Relaxed structures from a DFT study of Ga on Ge's site at the 90° Shockley partial in Ge (Fd-3m)

They can include metastable forms and reference structures, such as a clean host or a free molecule. Learned potentials proposed many of the starting structures, and made any amorphous part.

The defect in the dipole's cell (GaGe575, charge -1), relaxed in r2SCAN:
576
Lattice="19.6666 -19.7399 -0.006 21.9507 19.7399 -0.0039 0 0 16.0607" pbc="T T T"
Ge 24.101 -13.554 0.04
Ge 19.501 -12.732 0.039
Ge 26.369 -12.688 0.027
Ge 12.455 -10.279 0.036
Ge 19.46 -10.27 -0.006
Ge 14.796 -9.449 -0.001
Ge 32.079 6.052 0.047
Ge 27.41 9.457 -0.003
Ge 29.748 10.291 0.033
Ge 15.838 12.701 0.032
Ge 22.711 12.746 0.039
Ge 18.104 13.57 0.042
Ge 25.023 13.568 0.05
Ge 21.935 -16.852 0.102
Ge 17.293 -16.014 0.095
Ge 17.187 -13.552 0.051
Ge 7.798 -6.945 0.057
Ge 10.13 -6.04 0.051
Ge 10.118 -3.516 0.073
Ge 33.169 -3.016 0.109
Ge 5.274 -2.868 0.117
Ge 36.937 2.883 0.11
Ge 9.038 3.03 0.116
Ge 32.091 3.529 0.067
Ge 4.538 3.732 0.102
Ge 34.412 6.956 0.052
Ge 18.003 16.024 0.1
Ge 24.919 16.029 0.096
Ge 20.273 16.868 0.106
Ge 39.628 -0.41 0.198
Ge 2.584 0.426 0.205
Ge 4.939 -0.407 0.27
Ge 37.272 0.422 0.265
Ge 32.724 -0.638 0.544
Ge 9.485 0.652 0.55
Ge 30.347 -0.656 1.486
Ge 11.861 0.668 1.492
Ge 16.444 -0.411 1.76
Ge 23.398 -0.407 1.821
Ge 18.807 0.414 1.823
Ge 25.759 0.423 1.758
Ge 29.778 -10.223 1.932
Ge 32.088 -7.088 1.928
Ge 25.226 -6.988 1.938
Ge 20.664 -6.165 1.943
Ge 27.527 -6.184 1.913
Ge 20.773 -3.703 1.897
Ge 27.587 -3.744 1.872
Ge 13.728 -3.628 1.897
Ge 29.9 -3.037 1.858
Ge 16.131 -2.859 1.889
Ge 23.107 -2.859 1.885
Ge 19.098 2.866 1.886
Ge 26.075 2.872 1.887
Ge 12.306 3.05 1.863
Ge 28.478 3.639 1.893
Ge 21.431 3.709 1.896
Ge 14.619 3.757 1.876
Ge 14.677 6.196 1.917
Ge 21.542 6.171 1.94
Ge 16.978 6.999 1.94
Ge 10.119 7.102 1.935
Ge 12.435 10.237 1.937
Ge 22.954 -12.728 2.043
Ge 15.972 -10.266 2.013
Ge 22.912 -10.271 1.999
Ge 18.306 -9.455 1.995
Ge 11.284 -9.421 2.043
Ge 25.206 -9.434 1.98
Ge 18.332 -6.988 1.952
Ge 11.303 -6.91 2.045
Ge 34.359 -6.244 2.039
Ge 13.663 -6.113 1.959
Ge 28.545 6.124 1.955
Ge 7.847 6.259 2.047
Ge 30.905 6.922 2.042
Ge 23.872 6.998 1.95
Ge 17.001 9.444 1.983
Ge 30.916 9.432 2.04
Ge 23.906 9.463 1.996
Ge 19.291 10.286 1.995
Ge 26.235 10.281 2.01
Ge 19.253 12.742 2.043
Ge 18.482 -16.843 2.113
Ge 20.773 -16.013 2.102
Ge 13.675 -13.581 2.07
Ge 20.659 -13.555 2.059
Ge 16.001 -12.74 2.055
Ge 6.587 -6.145 2.071
Ge 34.299 -3.812 2.105
Ge 6.506 -3.67 2.11
Ge 36.521 -2.883 2.113
Ge 8.825 -2.767 2.121
Ge 33.386 2.781 2.115
Ge 5.686 2.899 2.121
Ge 35.705 3.683 2.104
Ge 7.908 3.827 2.111
Ge 26.212 12.754 2.051
Ge 21.545 13.572 2.054
Ge 21.437 16.029 2.104
Ge 23.728 16.858 2.112
Ge 1.471 -0.418 2.205
Ge 40.741 0.432 2.199
Ge 36.163 -0.43 2.297
Ge 6.048 0.447 2.302
Ge 8.428 -0.324 2.486
Ge 33.782 0.337 2.481
Ge 12.928 -0.311 3.574
Ge 29.279 0.322 3.569
Ge 26.88 -0.416 3.741
Ge 15.326 0.426 3.745
Ge 19.926 -0.421 3.837
Ge 22.279 0.427 3.835
Ge 28.633 -9.443 3.94
Ge 28.631 -7.024 3.925
Ge 30.946 -6.322 3.924
Ge 24.112 -6.149 3.942
Ge 30.951 -3.92 3.89
Ge 17.279 -3.695 3.9
Ge 24.218 -3.69 3.897
Ge 19.642 -2.875 3.902
Ge 26.536 -2.862 3.871
Ge 12.56 -2.761 3.898
Ge 29.651 2.772 3.892
Ge 15.668 2.872 3.874
Ge 22.565 2.882 3.899
Ge 17.987 3.697 3.898
Ge 24.925 3.708 3.901
Ge 11.256 3.934 3.896
Ge 18.091 6.156 3.942
Ge 11.26 6.336 3.931
Ge 13.575 7.037 3.929
Ge 13.579 9.456 3.948
Ge 26.368 -12.687 4.042
Ge 12.451 -10.279 4.047
Ge 19.445 -10.26 4.016
Ge 26.345 -10.252 3.99
Ge 21.768 -9.452 4.005
Ge 14.788 -9.45 4.015
Ge 14.827 -6.964 3.969
Ge 21.801 -6.99 3.958
Ge 17.18 -6.157 3.955
Ge 25.029 6.174 3.952
Ge 20.401 6.995 3.953
Ge 27.383 6.973 3.968
Ge 20.433 9.456 3.997
Ge 27.413 9.458 4.013
Ge 15.869 10.266 3.995
Ge 22.744 10.284 4.009
Ge 29.753 10.291 4.049
Ge 15.837 12.7 4.047
Ge 21.937 -16.859 4.116
Ge 17.294 -16.012 4.113
Ge 24.099 -13.553 4.061
Ge 17.191 -13.55 4.072
Ge 19.503 -12.725 4.064
Ge 7.8 -6.944 4.072
Ge 10.132 -6.041 4.067
Ge 10.119 -3.517 4.088
Ge 33.17 -3.016 4.125
Ge 5.275 -2.869 4.132
Ge 36.938 2.883 4.126
Ge 9.037 3.031 4.132
Ge 32.09 3.529 4.082
Ge 4.537 3.733 4.117
Ge 32.08 6.052 4.062
Ge 34.412 6.956 4.068
Ge 22.711 12.746 4.055
Ge 18.104 13.57 4.057
Ge 25.023 13.568 4.065
Ge 18.003 16.023 4.115
Ge 24.919 16.029 4.111
Ge 20.272 16.867 4.12
Ge 39.627 -0.411 4.213
Ge 2.586 0.422 4.218
Ge 4.94 -0.409 4.285
Ge 37.272 0.422 4.281
Ge 32.724 -0.637 4.559
Ge 9.485 0.652 4.565
Ge 30.348 -0.655 5.501
Ge 11.861 0.668 5.506
Ge 16.446 -0.416 5.777
Ge 23.399 -0.406 5.836
Ge 18.807 0.413 5.839
Ge 25.76 0.424 5.774
Ge 29.775 -10.223 5.949
Ge 32.087 -7.089 5.944
Ge 27.528 -6.183 5.927
Ge 20.774 -3.708 5.912
Ge 27.589 -3.743 5.887
Ge 13.731 -3.631 5.913
Ge 29.901 -3.036 5.873
Ge 16.135 -2.865 5.907
Ge 23.106 -2.858 5.9
Ge 19.098 2.865 5.901
Ge 26.076 2.873 5.902
Ge 12.305 3.05 5.878
Ge 28.48 3.639 5.908
Ge 21.432 3.709 5.911
Ge 14.618 3.756 5.89
Ge 14.677 6.195 5.932
Ge 15.985 -10.257 6.013
Ge 22.921 -10.261 6.025
Ge 18.313 -9.461 6.034
Ge 25.211 -9.435 5.988
Ge 18.328 -7.005 5.955
Ge 25.229 -6.988 5.954
Ge 20.66 -6.17 5.963
Ge 13.668 -6.117 5.976
Ge 28.547 6.125 5.971
Ge 21.542 6.171 5.955
Ge 16.978 6.998 5.955
Ge 23.873 6.998 5.965
Ge 10.117 7.102 5.95
Ge 17 9.443 5.998
Ge 23.907 9.463 6.011
Ge 12.432 10.237 5.954
Ge 19.29 10.286 6.01
Ge 26.236 10.281 6.025
Ge 18.483 -16.845 6.129
Ge 20.776 -16.018 6.111
Ge 13.681 -13.579 6.085
Ge 20.653 -13.567 6.085
Ge 16.006 -12.734 6.076
Ge 22.944 -12.721 6.057
Ge 11.291 -9.422 6.061
Ge 11.307 -6.912 6.061
Ge 34.358 -6.245 6.055
Ge 6.587 -6.145 6.086
Ge 34.299 -3.814 6.12
Ge 6.507 -3.67 6.126
Ge 36.521 -2.885 6.127
Ge 8.826 -2.767 6.136
Ge 33.386 2.781 6.129
Ge 5.684 2.899 6.136
Ge 35.705 3.684 6.119
Ge 7.906 3.828 6.127
Ge 7.845 6.26 6.063
Ge 30.907 6.922 6.057
Ge 30.922 9.433 6.057
Ge 19.252 12.742 6.058
Ge 26.212 12.754 6.066
Ge 21.545 13.572 6.069
Ge 21.437 16.029 6.119
Ge 23.728 16.859 6.128
Ge 1.471 -0.417 6.221
Ge 40.74 0.431 6.213
Ge 36.161 -0.433 6.311
Ge 6.048 0.447 6.317
Ge 8.428 -0.324 6.502
Ge 33.781 0.338 6.496
Ge 12.927 -0.312 7.589
Ge 29.281 0.324 7.584
Ge 26.883 -0.412 7.756
Ge 15.326 0.425 7.76
Ge 28.63 -7.024 7.94
Ge 30.945 -6.322 7.939
Ge 30.951 -3.92 7.906
Ge 17.283 -3.707 7.92
Ge 24.225 -3.683 7.911
Ge 19.642 -2.877 7.915
Ge 26.54 -2.856 7.886
Ge 12.561 -2.762 7.912
Ge 19.926 -0.423 7.852
Ge 22.279 0.427 7.851
Ge 29.652 2.773 7.907
Ge 15.668 2.871 7.889
Ge 22.565 2.881 7.915
Ge 17.987 3.696 7.912
Ge 24.926 3.708 7.916
Ge 11.255 3.934 7.91
Ge 11.259 6.336 7.946
Ge 13.575 7.037 7.944
Ga 19.463 -10.273 8.023
Ge 26.338 -10.251 8.007
Ge 14.808 -9.454 8.029
Ge 21.749 -9.45 8.009
Ge 28.628 -9.443 7.959
Ge 14.833 -6.968 7.986
Ge 21.819 -7 7.967
Ge 17.19 -6.174 7.968
Ge 24.116 -6.138 7.954
Ge 18.091 6.156 7.957
Ge 25.03 6.174 7.967
Ge 20.401 6.995 7.968
Ge 27.384 6.973 7.983
Ge 13.579 9.455 7.963
Ge 20.433 9.456 8.012
Ge 27.414 9.458 8.028
Ge 15.869 10.266 8.01
Ge 22.744 10.284 8.024
Ge 21.934 -16.854 8.133
Ge 17.284 -16.018 8.125
Ge 17.207 -13.562 8.082
Ge 24.096 -13.551 8.07
Ge 19.502 -12.708 8.071
Ge 26.365 -12.686 8.058
Ge 12.465 -10.277 8.067
Ge 7.8 -6.944 8.087
Ge 10.133 -6.041 8.081
Ge 10.12 -3.518 8.103
Ge 33.17 -3.016 8.14
Ge 5.275 -2.868 8.147
Ge 36.933 2.875 8.14
Ge 9.036 3.031 8.146
Ge 32.092 3.53 8.098
Ge 4.535 3.735 8.132
Ge 32.082 6.053 8.077
Ge 34.415 6.957 8.082
Ge 29.754 10.291 8.064
Ge 15.836 12.7 8.062
Ge 22.711 12.746 8.07
Ge 18.103 13.569 8.073
Ge 25.023 13.568 8.08
Ge 18.002 16.022 8.13
Ge 24.918 16.029 8.126
Ge 20.272 16.867 8.136
Ge 39.626 -0.412 8.228
Ge 2.585 0.425 8.235
Ge 4.939 -0.408 8.301
Ge 37.269 0.417 8.296
Ge 32.725 -0.638 8.574
Ge 9.484 0.652 8.58
Ge 30.348 -0.656 9.516
Ge 11.861 0.668 9.521
Ge 16.446 -0.416 9.792
Ge 25.76 0.424 9.788
Ge 27.528 -6.183 9.944
Ge 20.774 -3.709 9.927
Ge 27.589 -3.743 9.902
Ge 13.731 -3.631 9.928
Ge 29.901 -3.037 9.888
Ge 16.134 -2.865 9.919
Ge 23.106 -2.859 9.914
Ge 23.399 -0.406 9.852
Ge 18.807 0.413 9.853
Ge 19.098 2.865 9.916
Ge 26.076 2.873 9.917
Ge 12.305 3.049 9.892
Ge 28.48 3.639 9.923
Ge 21.432 3.708 9.926
Ge 14.618 3.756 9.905
Ge 14.677 6.195 9.947
Ge 22.921 -10.262 10.004
Ge 29.775 -10.223 9.964
Ge 18.312 -9.466 10.003
Ge 25.212 -9.435 10.016
Ge 32.087 -7.089 9.959
Ge 18.328 -7.006 9.992
Ge 25.229 -6.989 9.965
Ge 20.66 -6.171 9.961
Ge 13.668 -6.117 9.987
Ge 28.547 6.125 9.986
Ge 21.542 6.171 9.97
Ge 16.978 6.998 9.97
Ge 23.873 6.998 9.98
Ge 10.117 7.102 9.965
Ge 17 9.443 10.013
Ge 23.907 9.463 10.026
Ge 12.432 10.237 9.969
Ge 19.29 10.286 10.025
Ge 26.236 10.281 10.04
Ge 18.483 -16.846 10.139
Ge 20.776 -16.017 10.137
Ge 13.681 -13.579 10.099
Ge 20.653 -13.567 10.067
Ge 16.005 -12.734 10.074
Ge 22.944 -12.721 10.069
Ge 15.984 -10.256 10.054
Ge 11.291 -9.422 10.074
Ge 11.307 -6.912 10.076
Ge 34.358 -6.245 10.07
Ge 6.587 -6.145 10.1
Ge 34.299 -3.814 10.135
Ge 6.506 -3.67 10.14
Ge 36.521 -2.885 10.144
Ge 33.386 2.781 10.146
Ge 35.704 3.684 10.132
Ge 7.906 3.828 10.142
Ge 7.846 6.259 10.076
Ge 30.907 6.922 10.072
Ge 30.921 9.432 10.072
Ge 19.252 12.742 10.074
Ge 26.212 12.754 10.081
Ge 21.545 13.572 10.084
Ge 21.437 16.029 10.135
Ge 23.728 16.859 10.143
Ge 8.826 -2.767 10.15
Ge 1.471 -0.417 10.237
Ge 40.74 0.431 10.229
Ge 5.684 2.899 10.15
Ge 36.161 -0.433 10.329
Ge 6.048 0.447 10.332
Ge 8.428 -0.324 10.517
Ge 33.781 0.337 10.512
Ge 12.927 -0.311 11.604
Ge 29.279 0.321 11.599
Ge 26.88 -0.416 11.771
Ge 15.326 0.426 11.774
Ge 30.951 -3.92 11.921
Ge 17.279 -3.695 11.938
Ge 24.218 -3.69 11.924
Ge 19.642 -2.875 11.929
Ge 26.536 -2.862 11.901
Ge 12.559 -2.761 11.927
Ge 19.926 -0.421 11.867
Ge 22.279 0.427 11.866
Ge 29.651 2.771 11.923
Ge 15.668 2.872 11.904
Ge 22.565 2.882 11.93
Ge 17.987 3.697 11.927
Ge 24.925 3.708 11.932
Ge 11.255 3.934 11.925
Ge 19.446 -10.26 12.031
Ge 26.345 -10.253 12.024
Ge 14.788 -9.45 12.044
Ge 21.768 -9.453 12.014
Ge 28.633 -9.443 11.977
Ge 14.827 -6.964 12.003
Ge 21.801 -6.991 11.976
Ge 28.631 -7.024 11.955
Ge 30.946 -6.322 11.955
Ge 17.18 -6.158 11.981
Ge 24.112 -6.149 11.967
Ge 18.091 6.156 11.972
Ge 25.029 6.174 11.983
Ge 11.26 6.336 11.96
Ge 13.575 7.037 11.959
Ge 20.401 6.995 11.983
Ge 27.383 6.973 11.998
Ge 13.579 9.456 11.979
Ge 20.433 9.456 12.027
Ge 27.413 9.458 12.043
Ge 15.869 10.266 12.025
Ge 22.744 10.284 12.039
Ge 21.937 -16.859 12.149
Ge 17.293 -16.012 12.138
Ge 24.099 -13.553 12.079
Ge 17.19 -13.549 12.09
Ge 19.502 -12.725 12.074
Ge 26.368 -12.687 12.073
Ge 12.452 -10.279 12.086
Ge 7.8 -6.945 12.102
Ge 10.132 -6.041 12.096
Ge 10.119 -3.517 12.118
Ge 32.09 3.529 12.113
Ge 4.537 3.733 12.147
Ge 32.08 6.052 12.093
Ge 34.412 6.956 12.095
Ge 29.753 10.291 12.078
Ge 15.837 12.7 12.078
Ge 22.711 12.746 12.085
Ge 18.103 13.569 12.088
Ge 25.023 13.568 12.095
Ge 18.003 16.022 12.146
Ge 24.919 16.029 12.142
Ge 33.169 -3.016 12.155
Ge 5.275 -2.869 12.162
Ge 39.627 -0.411 12.243
Ge 36.938 2.883 12.154
Ge 9.037 3.03 12.161
Ge 20.272 16.867 12.151
Ge 4.94 -0.409 12.316
Ge 2.586 0.422 12.252
Ge 37.272 0.422 12.31
Ge 32.724 -0.638 12.59
Ge 9.485 0.652 12.595
Ge 30.346 -0.656 13.532
Ge 11.861 0.668 13.536
Ge 16.444 -0.411 13.809
Ge 25.759 0.423 13.804
Ge 20.773 -3.703 13.941
Ge 27.587 -3.745 13.917
Ge 13.728 -3.628 13.944
Ge 29.9 -3.038 13.903
Ge 16.131 -2.858 13.937
Ge 23.107 -2.859 13.929
Ge 23.398 -0.407 13.866
Ge 18.806 0.414 13.869
Ge 19.098 2.866 13.931
Ge 26.075 2.872 13.932
Ge 12.306 3.05 13.907
Ge 28.479 3.638 13.939
Ge 21.431 3.709 13.942
Ge 14.619 3.757 13.92
Ge 22.912 -10.271 14.032
Ge 29.779 -10.223 13.981
Ge 18.306 -9.456 14.043
Ge 25.205 -9.434 14.023
Ge 32.088 -7.088 13.974
Ge 18.331 -6.989 13.995
Ge 25.226 -6.989 13.98
Ge 20.664 -6.166 13.982
Ge 27.527 -6.184 13.958
Ge 13.663 -6.114 14.004
Ge 28.545 6.124 14.001
Ge 14.677 6.196 13.962
Ge 21.542 6.171 13.985
Ge 16.978 6.999 13.985
Ge 23.872 6.998 13.995
Ge 10.119 7.102 13.981
Ge 17.001 9.444 14.028
Ge 23.906 9.463 14.041
Ge 12.435 10.237 13.986
Ge 19.291 10.286 14.04
Ge 20.773 -16.013 14.146
Ge 13.675 -13.581 14.114
Ge 20.659 -13.555 14.092
Ge 16.001 -12.741 14.094
Ge 22.954 -12.728 14.084
Ge 15.972 -10.266 14.055
Ge 11.284 -9.421 14.092
Ge 11.303 -6.91 14.092
Ge 34.359 -6.245 14.085
Ge 6.586 -6.145 14.116
Ge 35.705 3.683 14.148
Ge 7.848 6.258 14.092
Ge 30.905 6.922 14.087
Ge 30.916 9.432 14.089
Ge 26.235 10.281 14.055
Ge 19.253 12.742 14.089
Ge 26.212 12.754 14.096
Ge 21.545 13.572 14.099
Ge 21.437 16.029 14.15
Ge 18.482 -16.843 14.155
Ge 34.3 -3.813 14.15
Ge 6.506 -3.67 14.156
Ge 36.521 -2.883 14.159
Ge 8.825 -2.767 14.165
Ge 40.74 0.432 14.244
Ge 33.386 2.781 14.16
Ge 5.685 2.899 14.165
Ge 7.908 3.827 14.157
Ge 23.728 16.858 14.158
Ge 1.471 -0.418 14.253
Ge 36.162 -0.43 14.343
Ge 6.049 0.447 14.347
Ge 8.428 -0.324 14.532
Ge 33.781 0.337 14.526
Ge 12.927 -0.309 15.619
Ge 29.279 0.321 15.615
Ge 26.88 -0.416 15.786
Ge 15.325 0.43 15.79
Ge 30.95 -3.92 15.936
Ge 17.28 -3.697 15.949
Ge 24.218 -3.689 15.941
Ge 19.642 -2.875 15.945
Ge 26.536 -2.862 15.916
Ge 12.558 -2.759 15.943
Ge 19.925 -0.42 15.882
Ge 22.279 0.427 15.881
Ge 29.651 2.772 15.938
Ge 15.668 2.875 15.92
Ge 22.564 2.882 15.945
Ge 17.987 3.698 15.943
Ge 24.925 3.707 15.947
Ge 11.257 3.933 15.941
Ge 26.337 -10.253 16.037
Ge 21.774 -9.448 16.041
Ge 28.628 -9.444 15.989
Ge 14.825 -6.963 16.016
Ge 21.802 -6.987 15.998
Ge 28.63 -7.024 15.97
Ge 30.945 -6.322 15.97
Ge 17.18 -6.164 15.999
Ge 24.114 -6.149 15.985
Ge 18.091 6.157 15.987
Ge 25.028 6.173 15.998
Ge 11.261 6.335 15.976
Ge 13.577 7.037 15.975
Ge 20.401 6.996 15.998
Ge 27.382 6.973 16.013
Ge 13.582 9.456 15.994
Ge 20.433 9.456 16.042
Ge 15.871 10.266 16.041
Ge 22.744 10.284 16.054
